First-principles data

With DFT-r2SCAN, we obtain for the manganese palladium sulfide MnPd5S (space group P4/mmm, tetragonal) a mean Bader basin volume (Mn) of 11.0 Å³, a mean Bader basin volume (Pd) of 16.3 Å³ and a mean Bader basin volume (S) of 13.8 Å³.
With DFT-r2SCAN, we obtain for Y2AgGa2 intermetallic (space group C2/m, monoclinic) a mean Bader basin volume (Y) of 17.3 Å³, a mean Bader basin volume (Ag) of 24.6 Å³ and a mean Bader basin volume (Ga) of 25.8 Å³.
Calculations on Nb5Zn (space group P4/mmm) with DFT-r2SCAN yield a mean Bader basin volume (Nb) of 17.6 Å³ and a mean Bader basin volume (Zn) of 15.8 Å³.
With DFT-r2SCAN, we obtain for TcBe22 intermetallic (space group Fd-3m, cubic) a mean Bader basin volume (Tc) of 42.0 Å³ and a mean Bader basin volume (Be) of 4.2 Å³.
Calculations on VNiPt14 intermetallic (space group P4/mmm, tetragonal) with DFT-r2SCAN yield a mean Bader basin volume (V) of 8.8 Å³, a mean Bader basin volume (Ni) of 9.8 Å³ and a mean Bader basin volume (Pt) of 15.7 Å³.
Calculations on W2MoTe4Se2 (space group P3m1, trigonal) with r2SCAN+rVV10 yield a mean Bader basin volume (W) of 16.4 Å³, a mean Bader basin volume (Mo) of 14.7 Å³, a mean Bader basin volume (Te) of 29.9 Å³ and a mean Bader basin volume (Se) of 27.4 Å³.
Calculations on Rb2WBr2F4 (space group I4/mmm, tetragonal) with r2SCAN+U+rVV10 yield a mean Bader basin volume (Rb) of 27.6 Å³, a mean Bader basin volume (W) of 12.0 Å³, a mean Bader basin volume (Br) of 35.0 Å³ and a mean Bader basin volume (F) of 16.8 Å³.
With DFT-r2SCAN, we obtain for the zirconium iron phosphide ZrFe2P2 (space group P-3m1, trigonal) a mean Bader basin volume (Zr) of 13.3 Å³, a mean Bader basin volume (Fe) of 11.7 Å³ and a mean Bader basin volume (P) of 18.6 Å³.
Calculations on La3AsSe6 (space group Cmc21, orthorhombic) with r2SCAN+rVV10 yield a mean Bader basin volume (La) of 22.4 Å³, a mean Bader basin volume (As) of 23.5 Å³ and a mean Bader basin volume (Se) of 35.2 Å³.
Calculations on Hf4VFe5 intermetallic (space group P4/mmm, tetragonal) with DFT-r2SCAN yield a mean Bader basin volume (Hf) of 13.9 Å³, a mean Bader basin volume (V) of 11.6 Å³ and a mean Bader basin volume (Fe) of 16.8 Å³.
With DFT-r2SCAN, we obtain for Li8TiO6 (space group P63cm) a mean Bader basin volume (Li) of 3.0 Å³, a mean Bader basin volume (Ti) of 8.2 Å³ and a mean Bader basin volume (O) of 18.2 Å³.
With DFT-r2SCAN, we obtain for Ca4LaIn5 (space group P4/mmm) a mean Bader basin volume (Ca) of 15.6 Å³, a mean Bader basin volume (La) of 26.5 Å³ and a mean Bader basin volume (In) of 39.9 Å³.
With r2SCAN+rVV10, we obtain for the rubidium niobium chloride RbNbCl6 (space group C2/c, monoclinic) a mean Bader basin volume (Rb) of 27.6 Å³, a mean Bader basin volume (Nb) of 10.7 Å³ and a mean Bader basin volume (Cl) of 29.1 Å³.
With r2SCAN+rVV10, we obtain for the indium telluride InTe (space group R-3m, rhombohedral) a mean Bader basin volume (In) of 27.5 Å³ and a mean Bader basin volume (Te) of 44.3 Å³.
Calculations on C24H16Cl4I2N4O4Ru2 (space group P-1, triclinic) with r2SCAN+rVV10 yield a mean Bader basin volume (N) of 11.7 Å³, a mean Bader basin volume (H) of 6.3 Å³, a mean Bader basin volume (Ru) of 12.9 Å³, a mean Bader basin volume (C) of 10.3 Å³, a mean Bader basin volume (O) of 20.9 Å³ and a mean Bader basin volume (I) of 46.5 Å³.
Calculations on the titanium chromium aluminum carbide TiCrAlC (space group P-3m1, trigonal) with DFT-r2SCAN yield a mean Bader basin volume (Ti) of 9.8 Å³, a mean Bader basin volume (Cr) of 11.7 Å³, a mean Bader basin volume (Al) of 17.5 Å³ and a mean Bader basin volume (C) of 11.1 Å³.